Computed values

[r²SCAN+rVV10] YIn15N16 in I-43m: density = 6.75 g/cm³, energy above competing phases = 38 meV/atom, cohesive energy = 3.99 eV/atom